DFT results

1. C18H20N4NiO6 (space group P-1): r2SCAN+rVV10 shifted to the HSE06 gap index of refraction at 589 nm along a principal axis tilted 20° from a 1.58, 589 nm refractive index for polarization 14° off the c-axis 1.83, 589 nm refractive index along an indicatrix axis inclined at 9° to b 1.92
2. Hf4ZnGa10Al (space group P4mm): r2SCAN mean Bader atomic volume of hafnium 15.0 Å³, mean Bader atomic volume of zinc 15.2 Å³, mean Bader atomic volume of gallium 17.6 Å³, mean Bader atomic volume of aluminum 14.3 Å³
3. hexagonal NScSnTi (space group P6₃mc, hexagonal): r2SCAN magnitude of C_Q(Ti) 5.90 MHz, highest-frequency Ti NQR line 1.26 MHz, EFG V_zz (Sn) -29.7 ×10²¹ V/m², EFG asymmetry (Sn) 0.00, EFG V_zz (N) -0.25 ×10²¹ V/m², EFG asymmetry (N) 0.00
4. tetragonal MnRh₅Ti₄ (space group P4/mmm, tetragonal): r2SCAN EFG V_zz (Mn) 0.52 ×10²¹ V/m², EFG asymmetry (Mn) 0.00, magnitude of C_Q(Mn) 4.17 MHz, highest-frequency Mn NQR line 1.25 MHz
5. triclinic C₁₀H₁₃NO₅ (space group P1̄, triclinic): r2SCAN+rVV10 shifted to the HSE06 gap 589 nm refractive index along an indicatrix axis inclined at 8° to b 1.58, 589 nm refractive index for polarization 31° off the c-axis 1.73, index of refraction at 589 nm along a principal axis tilted 25° from a 1.80
6. monoclinic IrRhSc₄ (space group C2/c, monoclinic): r2SCAN EFG V_zz (Rh) -13.8 ×10²¹ V/m², EFG asymmetry (Rh) 0.62
7. tetragonal TiV₅W₄ (space group P4/mmm, tetragonal): r2SCAN mean Bader atomic volume of titanium 12.6 Å³, mean Bader atomic volume of vanadium 11.4 Å³, mean Bader atomic volume of tungsten 19.2 Å³
8. triclinic RbS₂Sb (space group P1̄, triclinic): r2SCAN+rVV10 computed direct gap E_g^dir 2.22 eV, computed band gap in the presence of spin-orbit coupling 2.12 eV
9. trigonal Hf₆N (space group P3̄1m, trigonal): r2SCAN unscreened Drude plasma energy 2.43 eV, lowest of the three principal unscreened plasma energies 2.14 eV, lowest-energy plasmon 9.34 eV, percentage of solar radiation absorbed by an opaque slab 45 %, visible transmittance T_vis at a film thickness of 10 nm 21 %, bandwidth of hyperbolic dispersion 0.00 eV
10. Sr2RuRhGe2 (space group P-4m2): r2SCAN mean Bader effective charge Q_B of Sr 1.27 e, mean Bader effective charge Q_B of Ru -0.58 e, mean Bader effective charge Q_B of Rh -0.73 e, mean Bader effective charge Q_B of Ge -0.62 e
11. monoclinic CmBrCl₂ (space group Pm, monoclinic): r2SCAN+rVV10 hole effective mass along [010] 3.0 m_0, effective mass of holes at 9° to the ab-plane normal 5.1 m_0, effective hole mass along a direction 9° from the a axis 7.7 m_0
12. TaW4Mo4 (space group I4/mmm): r2SCAN formation energy per atom -0.1 eV atom⁻¹
13. monoclinic As₂CuF₁₂O₄Se₂ (space group C2, monoclinic): HSE06 largest magnitude of the magnetisation integrated over one Cu-centred atomic sphere 0.81 μ_B
14. CoNi5 (space group C2/m): r2SCAN N(E_F) 0.98 per eV per atom
15. C10H15NO3 (space group P21): r2SCAN+rVV10 computed band-gap energy 5.1 eV
16. triclinic C₅H₆N₂NiO₆ (space group P1̄, triclinic): r2SCAN+U+rVV10 depth of the opposite-spin VBM below the overall VBM 0.38 eV, opposite-spin conduction band edge above the CBM 0.03 eV